Computed values

| compound | symmetry | system | method | remark | result |
|---|---|---|---|---|---|
| D022 niobium trialuminide | I4/mmm | - | RPBE + Boltzmann transport with electron-phonon scattering | the same calculation in r2SCAN missed its lab check on Hall coefficients for a constant mean free path; the functionals disagree on the Hall coefficient's sign | ordinary weak-field Hall coefficient at 295 K (negative if electron-like) (field along a) -47.9 ×10⁻¹⁰ m³/C; ordinary weak-field Hall coefficient at 295 K (negative if electron-like) (field along c) 114 ×10⁻¹⁰ m³/C; ordinary weak-field Hall coefficient at 295 K (negative if electron-like) (averaged over directions) 6.20 ×10⁻¹⁰ m³/C |
| palladinite (palladium oxide) | - | r2SCAN structure | LAK + Boltzmann transport with a constant relaxation time | the same calculation in r2SCAN missed its lab check on Hall coefficients for a constant mean free path; it has a gap, or nearly one, in some functional, so may be no metal; the mean Hall coefficient's sign depends on the scattering that is assumed | ordinary weak-field Hall coefficient at 295 K (negative if electron-like) (field along a) -23.7 ×10⁻¹⁰ m³/C; ordinary weak-field Hall coefficient at 295 K (negative if electron-like) (field along c) 47.2 ×10⁻¹⁰ m³/C; ordinary weak-field Hall coefficient at 295 K (negative if electron-like) (averaged over directions) -0.047 ×10⁻¹⁰ m³/C |
| alpha-Al$_{3}$Y | - | r2SCAN structure | r²SCAN with spin–orbit coupling + Boltzmann transport with a constant relaxation time | the same calculation in r2SCAN missed its lab check on Hall coefficients for a constant mean free path; so anisotropic that a polycrystal's value can lie far from the mean | ordinary weak-field Hall coefficient at 295 K (negative if electron-like) (field along a) 4.16 ×10⁻¹⁰ m³/C; ordinary weak-field Hall coefficient at 295 K (negative if electron-like) (field along c) 2.27 ×10⁻¹⁰ m³/C; ordinary weak-field Hall coefficient at 295 K (negative if electron-like) (averaged over directions) 3.53 ×10⁻¹⁰ m³/C |
| RhBi$_{3}$ | Pnma | r2SCAN structure, axes b < a < c | r²SCAN with spin–orbit coupling + Boltzmann transport with a constant relaxation time | the same calculation in r2SCAN missed its lab check on Hall coefficients for a constant mean free path; without dispersion, so weakly bound layers or chains may lie too far apart; the mean Hall coefficient's sign depends on the scattering that is assumed; so anisotropic that a polycrystal's value can lie far from the mean | ordinary weak-field Hall coefficient at 295 K (negative if electron-like) (field along a) -2.57 ×10⁻¹⁰ m³/C; ordinary weak-field Hall coefficient at 295 K (negative if electron-like) (field along b) 1.50 ×10⁻¹⁰ m³/C; ordinary weak-field Hall coefficient at 295 K (negative if electron-like) (field along c) -3.33 ×10⁻¹⁰ m³/C; ordinary weak-field Hall coefficient at 295 K (negative if electron-like) (averaged over directions) -1.47 ×10⁻¹⁰ m³/C |
| YPdGa | Pnma | r2SCAN structure, axes b < a < c | r²SCAN with spin–orbit coupling + Boltzmann transport with a constant mean free path | the same calculation in r2SCAN missed its lab check | ordinary weak-field Hall coefficient at 295 K (negative if electron-like) (field along a) -1.10 ×10⁻¹⁰ m³/C; ordinary weak-field Hall coefficient at 295 K (negative if electron-like) (field along b) -1.95 ×10⁻¹⁰ m³/C; ordinary weak-field Hall coefficient at 295 K (negative if electron-like) (field along c) -0.205 ×10⁻¹⁰ m³/C; ordinary weak-field Hall coefficient at 295 K (negative if electron-like) (averaged over directions) -1.08 ×10⁻¹⁰ m³/C |
| HfRh$_{3}$ | Pm-3m | r2SCAN structure | r²SCAN + Boltzmann transport with a constant relaxation time | this method missed its lab check on Hall coefficients for a constant mean free path | ordinary weak-field Hall coefficient at 295 K (negative if electron-like) 1.93 ×10⁻¹⁰ m³/C |
| palladium silicide | P-62m | r2SCAN structure | r²SCAN with spin–orbit coupling + Boltzmann transport with a constant relaxation time | the same calculation in r2SCAN missed its lab check on Hall coefficients for a constant mean free path; the mean Hall coefficient's sign depends on the scattering that is assumed | ordinary weak-field Hall coefficient at 295 K (negative if electron-like) (field along a) 2.35 ×10⁻¹⁰ m³/C; ordinary weak-field Hall coefficient at 295 K (negative if electron-like) (field along c) -7.35 ×10⁻¹⁰ m³/C; ordinary weak-field Hall coefficient at 295 K (negative if electron-like) (averaged over directions) -0.883 ×10⁻¹⁰ m³/C |
| LiRh3 | Imm2 | r2SCAN structure, axes a < c < b | LAK + Boltzmann transport with a constant mean free path | the same calculation in r2SCAN missed its lab check; so anisotropic that a polycrystal's value can lie far from the mean | ordinary weak-field Hall coefficient at 295 K (negative if electron-like) (field along a) 0.697 ×10⁻¹⁰ m³/C; ordinary weak-field Hall coefficient at 295 K (negative if electron-like) (field along b) 0.681 ×10⁻¹⁰ m³/C; ordinary weak-field Hall coefficient at 295 K (negative if electron-like) (field along c) 1.34 ×10⁻¹⁰ m³/C; ordinary weak-field Hall coefficient at 295 K (negative if electron-like) (averaged over directions) 0.906 ×10⁻¹⁰ m³/C |
| LuAgSn | P-62m | r2SCAN structure | HSE06 + Boltzmann transport with a constant relaxation time | the same calculation in r2SCAN missed its lab check on Hall coefficients for a constant mean free path; so anisotropic that a polycrystal's value can lie far from the mean | ordinary weak-field Hall coefficient at 295 K (negative if electron-like) (field along a) -23.4 ×10⁻¹⁰ m³/C; ordinary weak-field Hall coefficient at 295 K (negative if electron-like) (field along c) 88.8 ×10⁻¹⁰ m³/C; ordinary weak-field Hall coefficient at 295 K (negative if electron-like) (averaged over directions) 14.0 ×10⁻¹⁰ m³/C |
| orthorhombic OsB2 | Pmmn | r2SCAN structure, axes a < c < b | r²SCAN + Boltzmann transport with a constant mean free path | this method missed its lab check; the mean Hall coefficient's sign depends on the scattering that is assumed; the bands' parts of the mean Hall coefficient nearly cancel, so unequal scattering could change even its sign | ordinary weak-field Hall coefficient at 295 K (negative if electron-like) (field along a) -0.501 ×10⁻¹⁰ m³/C; ordinary weak-field Hall coefficient at 295 K (negative if electron-like) (field along b) -3.07 ×10⁻¹⁰ m³/C; ordinary weak-field Hall coefficient at 295 K (negative if electron-like) (field along c) 2.26 ×10⁻¹⁰ m³/C; ordinary weak-field Hall coefficient at 295 K (negative if electron-like) (averaged over directions) -0.436 ×10⁻¹⁰ m³/C |
| CsTe$_{2}$O$_{6}$ | Fd-3m | r2SCAN structure | PBEsol + Boltzmann transport with a constant relaxation time | the same calculation in r2SCAN missed its lab check on Hall coefficients for a constant mean free path; the mean Hall coefficient's sign depends on the scattering that is assumed | ordinary weak-field Hall coefficient at 295 K (negative if electron-like) -19.0 ×10⁻¹⁰ m³/C |
| rock-salt LaSe | Fm-3m | r2SCAN structure | HSE06 + Boltzmann transport with a constant mean free path | the same calculation in r2SCAN missed its lab check; without dispersion, so weakly bound layers or chains may lie too far apart | ordinary weak-field Hall coefficient at 295 K (negative if electron-like) -2.85 ×10⁻¹⁰ m³/C |